## C7H16B9N (Cc)
r²SCAN+rVV10 results
C 2p orbital occupancy per atom: 2.7
C 2p-band center vs. VBM (occupied states): -5.34 eV
H 1s orbital occupancy per atom: 0.8
H 1s-band center vs. VBM (occupied states): -4.57 eV
B 2p orbital occupancy per atom: 2.3
B 2p-band center vs. VBM (occupied states): -3.50 eV

## ScRuRhGa (Pmmm)
r²SCAN results
Ga 4s orbital occupancy per atom: 1.1
occupied Ga 4s band center relative to the Fermi level: -7.13 eV
Ga 4p orbital occupancy per atom: 2.2
occupied Ga 4p band center relative to the Fermi level: -3.16 eV

## 1T-NbTe2 (P-3m1)
r²SCAN+rVV10 results
Nb 4d orbital occupancy per atom: 4.3
occupied Nb 4d band center relative to the Fermi level: -2.65 eV
Te 5s orbital occupancy per atom: 1.8
occupied Te 5s band center relative to the Fermi level: -11.50 eV
Te 5p orbital occupancy per atom: 4.2
occupied Te 5p band center relative to the Fermi level: -3.18 eV

## β-UO2(SO4) (P21/c)
r²SCAN results
O 2p orbital occupancy per atom: 4.6
O 2p-band center vs. VBM (occupied states): -2.67 eV

## Rh4Zn2AlSn (P4/mmm)
r²SCAN results
Rh 4d orbital occupancy per atom: 8.6
occupied Rh 4d band center relative to the Fermi level: -2.73 eV
Zn 3d orbital occupancy per atom: 10
occupied Zn 3d band center relative to the Fermi level: -7.43 eV
Al 3p orbital occupancy per atom: 2.3
occupied Al 3p band center relative to the Fermi level: -4.09 eV

## Ca2TiRh5B2 (P4/mbm)
r²SCAN results
Ti 3d orbital occupancy per atom: 2.7
occupied Ti 3d band center relative to the Fermi level: -2.19 eV
Rh 4d orbital occupancy per atom: 8.4
occupied Rh 4d band center relative to the Fermi level: -2.82 eV
B 2p orbital occupancy per atom: 2.5
occupied B 2p band center relative to the Fermi level: -4.12 eV

## Cu6ZnAl5 (Immm)
r²SCAN results
Cu 3d orbital occupancy per atom: 9.7
occupied Cu 3d band center relative to the Fermi level: -4.56 eV
Zn 3d orbital occupancy per atom: 10
occupied Zn 3d band center relative to the Fermi level: -8.41 eV
Al 3p orbital occupancy per atom: 2.7
occupied Al 3p band center relative to the Fermi level: -4.86 eV

## AgInSn (Cm)
r²SCAN results
Ag 4d orbital occupancy per atom: 9.7
occupied Ag 4d band center relative to the Fermi level: -5.45 eV
In 5s orbital occupancy per atom: 1.4
occupied In 5s band center relative to the Fermi level: -5.04 eV
In 5p orbital occupancy per atom: 1.9
occupied In 5p band center relative to the Fermi level: -3.63 eV

## La2Pt4Ga3Ge (P-4m2)
r²SCAN results
Ge 4p orbital occupancy per atom: 2.7
occupied Ge 4p band center relative to the Fermi level: -3.53 eV

## LaPd5P2 (Immm)
r²SCAN results
P 3p orbital occupancy per atom: 3.6
occupied P 3p band center relative to the Fermi level: -4.70 eV

## LaPd3Pt2 (P6/mmm)
r²SCAN results
Pt 5d orbital occupancy per atom: 9.0
occupied Pt 5d band center relative to the Fermi level: -2.85 eV

## Am6VO12 (R-3)
r²SCAN results
Am 6d orbital occupancy per atom: 1.2
occupied Am 6d band center relative to the Fermi level: -4.65 eV
Am 5f orbital occupancy per atom: 6.2
occupied Am 5f band center relative to the Fermi level: -1.09 eV
V 3d orbital occupancy per atom: 2.9
occupied V 3d band center relative to the Fermi level: -4.30 eV

## BiIn2GaI6 (R3)
r²SCAN+rVV10 results
Bi 6s orbital occupancy per atom: 2.0
Bi 6s-band center vs. VBM (occupied states): -11.27 eV
Bi 6p orbital occupancy per atom: 2.3
In 5s orbital occupancy per atom: 2.0
In 5s-band center vs. VBM (occupied states): -3.26 eV
In 5p orbital occupancy per atom: 0.9

## PbSe (P63/mmc)
r²SCAN+rVV10 results
Pb 6s orbital occupancy per atom: 1.9
Pb 6s-band center vs. VBM (occupied states): -7.59 eV
Pb 6p orbital occupancy per atom: 1.6
Se 4p orbital occupancy per atom: 4.6
Se 4p-band center vs. VBM (occupied states): -2.40 eV

## Zr2Ni3Zn9 (C2/c)
r²SCAN results
Zr 4d orbital occupancy per atom: 3.7
occupied Zr 4d band center relative to the Fermi level: -2.01 eV
Ni 3d orbital occupancy per atom: 9.0
occupied Ni 3d band center relative to the Fermi level: -1.74 eV
Zn 3d orbital occupancy per atom: 10
occupied Zn 3d band center relative to the Fermi level: -7.36 eV

## Cs2RbSb2Cl9 (P-3m1)
r²SCAN+rVV10 results
Sb 5p orbital occupancy per atom: 2.0
Cl 3p orbital occupancy per atom: 5.5
Cl 3p-band center vs. VBM (occupied states): -3.01 eV